Simulation summary

clean Al(111), ordered monolayer of the thiol C11H24S (R-SH → RS* + ½ H2, R = undecyl), 3.63 molecules per nm², 1 per cell / rev-vdW-DF2 (remark: this kind of calculation missed its lab check; such tilts were far too large) / off-normal tilt of the molecular chains 49 degrees
clean Ti(0001), ordered monolayer of the phosphonic acid C4H11O3P (R-PO(OH)2 → RPO3H* + ½ H2, R = butyl), 3.37 molecules per nm², 1 per cell / rev-vdW-DF2 (remark: this kind of calculation missed its lab check; r2SCAN+rVV10's magnetism here may be an artefact; such tilts were far too large; a packing that reacted further is lower, so the layer may not last; without spin, though the layer may be magnetic) / off-normal tilt of the molecular chains 51 degrees
clean rutile GeO2(110) slab, ordered monolayer of C6H6O (R-OH → RO* + H*, R = phenyl, H* on a surface anion), 2.8 molecules per nm², 1 per cell / rev-vdW-DF2 (remark: this kind of calculation missed its lab check; sensitive to the slab's thickness; such tilts were far too large) / off-normal tilt of the molecular chains 49 degrees
clean Rh(111), ordered monolayer of the thiol C6H5F9S (R-SH → RS* + ½ H2, R = 1H,1H,2H,2H-perfluorohexyl), 2.68 molecules per nm², 1 per cell / rev-vdW-DF2 (remark: this kind of calculation missed its lab check; such tilts were far too large) / off-normal tilt of the molecular chains 52 degrees
clean Ag(111), ordered monolayer of the alcohol C12H26O (R-OH → RO* + ½ H2, R = dodecyl), 4.63 molecules per nm², 1 per cell / rev-vdW-DF2 (remark: this kind of calculation missed its lab check; such tilts were far too large) / off-normal tilt of the molecular chains 37 degrees
clean Re(0001), ordered monolayer of the amine C18H39N (R-NH2 → RNH2*, R = octadecyl), 5.08 molecules per nm², 1 per cell / rev-vdW-DF2 (remark: this kind of calculation missed its lab check; such tilts were far too large) / off-normal tilt of the molecular chains 32 degrees
H-capped diamond(111), each top C atom bonded to exactly one H, ordered monolayer of the alkene C12H7F17 (C-H* + R-CH=CH2 → C-CH2CH2R*, R = 1H,1H,2H,2H-perfluorodecyl), 2.61 molecules per nm², 1 per cell / rev-vdW-DF2 (remark: this kind of calculation missed its lab check; such tilts were far too large) / off-normal tilt of the molecular chains 46 degrees
clean rutile SnO2(110) slab, ordered monolayer of the thiol C12H23F3S (R-SH → RS* + H*, R = 12,12,12-trifluorododecyl, H* on a surface anion), 2.33 molecules per nm², 1 per cell / rev-vdW-DF2 (remark: this kind of calculation missed its lab check; sensitive to the slab's thickness; such tilts were far too large) / off-normal tilt of the molecular chains 64 degrees
unmodified HfO2(001) in the monoclinic phase, ordered monolayer of the phosphonic acid C6H2F5O3P (R-PO(OH)2 → RPO3H* + H*, R = pentafluorophenyl, H* on a surface anion), 1.9 molecules per nm², 1 per cell / rev-vdW-DF2 (remark: this kind of calculation missed its lab check; such tilts were far too large; protons moved, so the layer isn't quite the equation's product; includes a rearrangement of the surface; the reference surface relaxed to a lower form) / off-normal tilt of the molecular chains 20 degrees
clean Au(111), ordered monolayer of the alcohol C10H5F17O (R-OH → RO* + ½ H2, R = 1H,1H,2H,2H-perfluorodecyl), 2.29 molecules per nm², 1 per cell / rev-vdW-DF2 (remark: this kind of calculation missed its lab check; such tilts were far too large; without the herringbone reconstruction) / off-normal tilt of the molecular chains 57 degrees
4H-SiC(0001), with one OH on each top Si atom, ordered monolayer of the aminosilane C8H21NSi (O-H* + R-SiMe2(NMe2) → O-SiMe2R* + HNMe2, R = butyl), 2.04 molecules per nm², 1 per cell / rev-vdW-DF2 (remark: this kind of calculation missed its lab check; on the hexagonally stacked one of this polytype's two terraces; such tilts were far too large) / off-normal tilt of the molecular chains 33 degrees
clean Ta(110), ordered monolayer of the carboxylic acid C12H25NO2 (R-COOH → RCOO* + ½ H2, R = 11-aminoundecyl), 4.35 molecules per nm², 1 per cell / rev-vdW-DF2 (remark: this kind of calculation missed its lab check; such tilts were far too large; a carboxylate has bent over, and binds through its carbon too) / off-normal tilt of the molecular chains 37 degrees
bare RuAl(110) surface, ordered monolayer of the carboxylic acid C7HF5O2 (R-COOH → RCOO* + ½ H2, R = pentafluorophenyl), 2.66 molecules per nm², 1 per cell / rev-vdW-DF2 (remark: this kind of calculation missed its lab check; r2SCAN+rVV10's magnetism here may be an artefact; such tilts were far too large) / off-normal tilt of the molecular chains 1 degrees
bare MgO(100) surface, ordered monolayer of the amine C12H27N (R-NH2 → RNH2*, R = dodecyl), 3.79 molecules per nm², 1 per cell / rev-vdW-DF2 (remark: this kind of calculation missed its lab check; such tilts were far too large) / off-normal tilt of the molecular chains 50 degrees
clean Ni(111), ordered monolayer of the phosphonic acid C11H26NO3P (R-PO(OH)2 → RPO3H* + ½ H2, R = 11-aminoundecyl), 4.81 molecules per nm², 1 per cell / rev-vdW-DF2 (remark: this kind of calculation missed its lab check; such tilts were far too large) / off-normal tilt of the molecular chains 21 degrees
bare RuO2(110) surface, ordered monolayer of the sulfonic acid C4H10O3S (R-SO3H → RSO3* + H*, R = butyl, H* on a surface anion), 2.55 molecules per nm², 1 per cell / rev-vdW-DF2 (remark: this kind of calculation missed its lab check; r2SCAN+rVV10's magnetism here may be an artefact; such tilts were far too large; without spin, though the layer may be magnetic) / off-normal tilt of the molecular chains 73 degrees
clean Mo(110), ordered monolayer of the carboxylic acid C12H22O2 (R-COOH → RCOO* + ½ H2, R = undec-10-enyl), 4.77 molecules per nm², 1 per cell / rev-vdW-DF2 (remark: this kind of calculation missed its lab check; such tilts were far too large; a carboxylate has bent over, and binds through its carbon too) / off-normal tilt of the molecular chains 35 degrees